formula, space group, case, functional, remark, result
Mg-Ru-Ga compound MgRuGa, Pmmm, -, r2SCAN meta-GGA, -, density of states within about 0.2 eV of the Fermi energy 0.560 states/eV per atom; average band velocity magnitude at E_F 4.783 10⁵ m/s
Ru-Ag-Cu compound Ru2AgCu3, Amm2, at 1.5 GPa, GGA-PBEsol, -, density of states within about 0.2 eV of the Fermi energy 1.202 states/eV per atom
Pt2SSe5Ta, P3m1, (0001) plane strained biaxially by +0.8%, rVV10, -, density of states within about 0.2 eV of the Fermi energy 0.316 states/eV per atom; energy relative to the unstrained structure 1.349 meV/atom; average in-plane stress (tensile positive) 1.142 GPa
Ti-Rh compound TiRh3, Pm-3m, -, GAM, -, density of states within about 0.2 eV of the Fermi energy 1.021 states/eV per atom; average band velocity magnitude at E_F 3.657 10⁵ m/s
Cu-Co compound CuCo5, P-62m, -, HSE06 hybrid DFT, -, density of states within about 0.2 eV of the Fermi energy 0.320 states/eV per atom; spin polarization around the Fermi energy -27.03 %; highest spin magnetic moment among all atomic sites 2.110 Bohr magnetons
Ti-Ta-Mo compound TiTa2Mo5, I4/mmm, -, GGA-PBEsol, "doubtful: the average over energy may be far from the value at the Fermi level itself, and can even change the other way", density of states within about 0.2 eV of the Fermi energy 0.743 states/eV per atom
W-Mn-Al compound WMnAl, I4mm, cell parameters taken from CrMnAl, r2SCAN meta-GGA, -, density of states within about 0.2 eV of the Fermi energy 0.388 states/eV per atom; average band velocity magnitude at E_F 3.949 10⁵ m/s
Ir-Ni compound Ir5Ni, P4/mmm, (110) plane strained biaxially by +1%, GGA-PBEsol, -, density of states within about 0.2 eV of the Fermi energy 1.093 states/eV per atom; energy relative to the unstrained structure 4.858 meV/atom; average in-plane stress (tensile positive) 5.708 GPa